Calculated properties

At the r2SCAN level, tetragonal BiZnCa₂N in P4/mmm (at a temperature of 600 K) (remark: metallic, and in good metals electrons carry most of the heat; the lattice part leaves out scattering by electrons, so may be too high) shows a lattice thermal conductivity (a) of 1.7 W/(m K), a lattice thermal conductivity (b) of 1.7 W/(m K) and a lattice thermal conductivity (c) of 2.2 W/(m K).
At the r2SCAN level, trigonal WTiMgO₆ in P-31c (remark: has imaginary modes) shows an electronic permittivity of 4.98, a refractive index of 2.23, a birefringence of 0.502, a reflectance below the gap of 0.145, an electronic polarisability of 13.5 Å³ per formula unit and a highest polar longitudinal frequency of 778 cm-1.
According to r2SCAN, SrPtO3 in Cmcm (at 600 K) has a median free path (heat carriers) of 22 nm, a median speed (heat carriers) of 2.9 km/s and a median lifetime (heat carriers) of 7.6 ps.
At the r2SCAN level, orthorhombic ordered Sr₀.₅Ca₀.₅Al₂O₄ in Imm2 (at a temperature of 600 K) shows a lattice thermal conductivity within one 100 nm grain (a) of 2.1 W/(m K), a lattice thermal conductivity within one 100 nm grain (b) of 2.1 W/(m K) and a lattice thermal conductivity within one 100 nm grain (c) of 2.0 W/(m K).
At the r2SCAN level, tetragonal PdB₂O₄ in I-42d (remark: signs depend on the cell's orientation) shows a piezoelectric stress coefficient (e14) of 0.13 C/m² and a piezoelectric stress coefficient (e36) of 0.08 C/m².
At the r2SCAN with spin–orbit coupling level, negative charge carriers (e⁻) in tetragonal bismuth tantalate (BiTaO₄) in I4₁/a shows a Seebeck coefficient at 600 K (doping 1e+18 per cm³) of -821 μV/K, a Seebeck coefficient at 600 K (doping 1e+19 per cm³) of -622 μV/K, a Seebeck coefficient at 600 K (doping 1e+20 per cm³) of -424 μV/K and a Seebeck coefficient at 600 K (doping 1e+21 per cm³) of -228 μV/K.
According to r2SCAN, monoclinic BaS₃O₉ in P2₁ has a static dielectric constant of 6.4.
According to HSE06 with spin–orbit coupling, negative charge carriers (e⁻) in monoclinic AgSeF₅ in Cc has a Seebeck coefficient at 600 K (doping 1e+18 per cm³) of -683 μV/K, a Seebeck coefficient at 600 K (doping 1e+19 per cm³) of -485 μV/K, a Seebeck coefficient at 600 K (doping 1e+20 per cm³) of -289 μV/K and a Seebeck coefficient at 600 K (doping 1e+21 per cm³) of -115 μV/K.
According to HSE06 with spin–orbit coupling, chalcopyrite BeSiAs₂ has a undoped conductivity over relaxation time (a, 900 K) of 0.00067 ×10¹⁸ per Ω m s and a undoped conductivity over relaxation time (c, 900 K) of 0.00067 ×10¹⁸ per Ω m s.
At the r2SCAN level, monoclinic TmSeO₃F in P2₁/c shows a highest polar longitudinal frequency of 876 cm-1.
According to r2SCAN, δ′-dititanium nitride in I4₁/amd (at a temperature of 600 K) has a frequency below which heat is carried (50%) of 113 cm-1 and a frequency below which heat is carried (90%) of 219 cm-1.
At the HSE06 with spin–orbit coupling level, hole carriers in tetragonal BeZn₃Te₄ in I-42m shows a Seebeck coefficient at 900 K (doping 1e+18 per cm³) of 605 μV/K, a Seebeck coefficient at 900 K (doping 1e+19 per cm³) of 408 μV/K, a Seebeck coefficient at 900 K (doping 1e+20 per cm³) of 219 μV/K and a Seebeck coefficient at 900 K (doping 1e+21 per cm³) of 82 μV/K.
According to r2SCAN, LuTa3O9 in Pnma (at 300 K) has a frequency below which heat is carried in 100 nm grains (50%) of 72 cm-1 and a frequency below which heat is carried in 100 nm grains (90%) of 247 cm-1.
According to r2SCAN, orthorhombic RhPt₂CuO₆ in Cmmm (remark: without LO-TO splitting) has a highest zone-center phonon frequency of 750 cm-1.
According to r2SCAN+U, MgCo2(PO4)2 in P21/c (at 600 K) has a lattice thermal conductivity (a) of 2.9 W/(m K), a lattice thermal conductivity (b) of 1.9 W/(m K) and a lattice thermal conductivity (c) of 2.8 W/(m K).
At the r2SCAN+U level, trigonal CrLaTeO₆ in P-31c shows a vibrational free energy (50 K) of 71 meV/atom, a vibrational free energy (100 K) of 69 meV/atom, a vibrational free energy (200 K) of 61 meV/atom, a vibrational free energy (298 K) of 45 meV/atom, a vibrational free energy (600 K) of -37 meV/atom and a vibrational free energy (1000 K) of -202 meV/atom.
At the r2SCAN level, kalsilite (AlKSiO₄) in P6₃ shows a strongest Raman line of 345 cm-1, a strongest Raman line percent of area of 59, a strongest Raman line efficiency of 29 ×10⁻⁹ per cm per sr, a total Raman efficiency of 49 ×10⁻⁹ per cm per sr and a mean electronic permittivity of 2.36.
According to HSE06 with spin–orbit coupling, negative charge carriers (e⁻) in monoclinic Al₂GaAs₃ in Cc has a highest power factor over relaxation time (300 K) of 10 ×10¹⁰ W/(m K² s), a highest power factor over relaxation time (600 K) of 41 ×10¹⁰ W/(m K² s) and a highest power factor over relaxation time (900 K) of 82 ×10¹⁰ W/(m K² s).
At the r2SCAN level, orthorhombic TiZrCuO₅ in P2₁2₁2₁ (at a temperature of 300 K) shows a lattice thermal conductivity of 3.5 W/(m K), an isotopically pure lattice thermal conductivity of 3.5 W/(m K), a lattice thermal conductivity in 100 nm grains of 2.7 W/(m K), a lattice thermal diffusivity of 1.2 mm²/s, an isochoric heat capacity of 2.83 MJ/(m³ K) and a heat capacity weighted anharmonic linewidth percent of frequency of 3.1.
According to r2SCAN+U, tetragonal manganese(II) hexafluoroarsenate (Mn(AsF₆)₂) in I-42d has a formation energy of -2.44 eV/atom.
At the r2SCAN with spin–orbit coupling level, hole carriers in cubic zirconium(IV) nitride (remark: The undoped crystal's own electrons and holes change the coefficient by 10 μV/K or more up to 10¹⁸ per cm³ at 900 K, and the second set's often at heavier doping and lower temperature too. Those values hang on the gap, and on giving electrons and holes the same relaxation time. r2SCAN usually makes a gap too narrow. HSE06 gives these bands a gap of 1.53 eV) shows a highest power factor over relaxation time (300 K) of 10 ×10¹⁰ W/(m K² s), a highest power factor over relaxation time (600 K) of 31 ×10¹⁰ W/(m K² s) and a highest power factor over relaxation time (900 K) of 56 ×10¹⁰ W/(m K² s).
At the r2SCAN level, orthorhombic ZrInAgS₄ in Imma shows a rms displacement at 298 K (Ag, a) of 0.140 Å, a rms displacement at 298 K (Ag, b) of 0.138 Å, a rms displacement at 298 K (Ag, c) of 0.132 Å, a rms displacement at 298 K (In, a) of 0.118 Å, a rms displacement at 298 K (In, b) of 0.102 Å and a rms displacement at 298 K (In, c) of 0.152 Å.
According to r2SCAN, BaGeO3 in P212121 has a highest polar longitudinal frequency of 839 cm-1.
According to HSE06 with spin–orbit coupling, hole carriers in B-type yttrium oxide has a Seebeck coefficient at 300 K (doping 1e+18 per cm³) of 692 μV/K, a Seebeck coefficient at 300 K (doping 1e+19 per cm³) of 495 μV/K, a Seebeck coefficient at 300 K (doping 1e+20 per cm³) of 307 μV/K and a Seebeck coefficient at 300 K (doping 1e+21 per cm³) of 152 μV/K.
At the r2SCAN+rVV10 level, tetragonal ordered Ga₀.₅Al₀.₅Sb in P-4m2 (at a temperature of 600 K) shows a cubic forces at classical thermal displacements percent of harmonic of 23, a four phonon percent of heat carrying phonons scattering of 34 and a tunnelling percent of conductivity of 0.00.
At the HSE06 with spin–orbit coupling level, negative charge carriers (e⁻) in monoclinic PdMgY₂O₆ in P2₁/c shows a Seebeck coefficient at 600 K (doping 1e+18 per cm³) of -763 μV/K, a Seebeck coefficient at 600 K (doping 1e+19 per cm³) of -564 μV/K, a Seebeck coefficient at 600 K (doping 1e+20 per cm³) of -367 μV/K and a Seebeck coefficient at 600 K (doping 1e+21 per cm³) of -176 μV/K.
According to r2SCAN with spin–orbit coupling, monoclinic HgCu₂SiTe₂Se₂ in C2 (remark: The undoped crystal's own electrons and holes change the coefficient by 10 μV/K or more up to 10¹⁹ per cm³ at 600 K and up to 10²⁰ at 900 K, and the second set's often at heavier doping and lower temperature too. Those values, of which some even have their sign reversed, hang on the gap, and on giving electrons and holes the same relaxation time. r2SCAN usually makes a gap too narrow. HSE06 gives these bands a gap of 0.76 eV) has a undoped Seebeck coefficient (third, 300 K) of -362 μV/K, a undoped Seebeck coefficient (third, 600 K) of -227 μV/K and a undoped Seebeck coefficient (third, 900 K) of -112 μV/K.
According to r2SCAN, monoclinic lanthanum tantalate (LaTaO₄) in P2/c (at a temperature of 300 K) has a lattice thermal conductivity of 6.1 W/(m K), an isotopically pure lattice thermal conductivity of 6.1 W/(m K), a lattice thermal conductivity in 100 nm grains of 4.2 W/(m K), a lattice thermal diffusivity of 2.6 mm²/s, an isochoric heat capacity of 2.34 MJ/(m³ K) and a heat capacity weighted anharmonic linewidth percent of frequency of 1.9.
At the r2SCAN level, monoclinic magnesium nickel hydride (at a temperature of 300 K) shows a lattice thermal conductivity (a) of 2.5 W/(m K), a lattice thermal conductivity (b) of 3.2 W/(m K) and a lattice thermal conductivity (c) of 3.9 W/(m K).
According to r2SCAN, rhombohedral IrCa₄O₆ in R-3c has a mean linear thermal expansion at 300 K of 12.7 ppm/K, a mean linear thermal expansion from 300 to 1000 K of 14.1 ppm/K, a fully quasi harmonic thermal expansion at 300 K of 13.6 ppm/K, a mean Gruneisen parameter at 300 K of 1.63, a thermal pressure at 300 K of 4.4 MPa/K and a zero point swelling of 0.85 % of volume.
According to r2SCAN+U, orthorhombic CaNi₂O₅ in Pmmn has an energy above hull of 124 meV/atom and a density of 3.84 g/cm³.
According to r2SCAN with spin–orbit coupling, orthorhombic Zn₅Rh₈B₄ in Cmmm (remark: The undoped crystal's own electrons and holes change the coefficient by 10 μV/K or more up to 10²¹ per cm³ at 300 K, up to 10²¹ at 600 K and up to 10²¹ at 900 K, and the second set's often at heavier doping and lower temperature too. Those values hang on the overlap, and on giving electrons and holes the same relaxation time. r2SCAN can close a real gap) has a undoped conductivity over relaxation time (300 K) of 300 ×10¹⁸ per Ω m s, a undoped conductivity over relaxation time (600 K) of 300 ×10¹⁸ per Ω m s and a undoped conductivity over relaxation time (900 K) of 300 ×10¹⁸ per Ω m s.